DFT results

According to DFT (r2SCAN), Re$_{4}$IrAl$_{2}$ (I4/mmm) has a density of 16.64 g/cm³, an energy above competing phases of 67 meV/atom, a cohesive energy of 6.71 eV/atom and a states at Fermi level of 0.45 per eV per atom.

According to rev-vdW-DF2, CaYSbS (R3m) has a density of 4.47 g/cm³, an energy above competing phases of 127 meV/atom and a states at Fermi level of 0.11 per eV per atom.

According to DFT (r2SCAN), ZnP$_{2}$N$_{4}$ (I-4) has a density of 4.14 g/cm³, an energy above competing phases of -93 meV/atom and a cohesive energy of 4.47 eV/atom.

At the r²SCAN+rVV10 level, CsRb$_{2}$TlNd$_{4}$Te$_{8}$ (C2/m) shows a density of 5.63 g/cm³ and an energy above competing phases of 9 meV/atom.

At the r²SCAN+rVV10 level, Ba$_{3}$Bi$_{2}$ (Pnma) shows a density of 6.07 g/cm³, an energy above competing phases of 18 meV/atom and a cohesive energy of 3.51 eV/atom.

At the DFT (r2SCAN) level, Cs6O (I4/mmm) shows a density of 2.39 g/cm³, an energy above competing phases of 31 meV/atom, a cohesive energy of 1.47 eV/atom and a states at Fermi level of 0.48 per eV per atom.

At the DFT (r2SCAN) level, MgTaCoB$_{6}$ (Pmma) shows a density of 6.89 g/cm³, an energy above competing phases of 63 meV/atom, a cohesive energy of 6.09 eV/atom and a states at Fermi level of 0.25 per eV per atom.

According to DFT (r2SCAN), Hf$_{2}$Ta$_{2}$CN$_{3}$ (R-3m) has a density of 14.24 g/cm³, a cohesive energy of 7.71 eV/atom and a states at Fermi level of 0.29 per eV per atom.

At the r²SCAN+U level, Co$_{2}$Pt$_{3}$O$_{8}$ (P4$_{3}$32) shows a density of 9.00 g/cm³ and an energy above competing phases of 100 meV/atom.

At the r²SCAN+rVV10 level, Mg$_{2}$CuAgSb$_{2}$ (I-4c2) shows a density of 6.20 g/cm³ and a cohesive energy of 3.01 eV/atom.

According to r²SCAN+rVV10, NaLi$_{3}$Mg$_{2}$Cd$_{2}$Bi$_{4}$ (P-42m) has a density of 5.95 g/cm³, an energy above competing phases of 24 meV/atom and a cohesive energy of 2.27 eV/atom.

According to DFT (r2SCAN), TiIr$_{2}$Zn (Fm-3m) has a density of 14.70 g/cm³, an energy above competing phases of -113 meV/atom, a cohesive energy of 5.88 eV/atom and a states at Fermi level of 0.08 per eV per atom.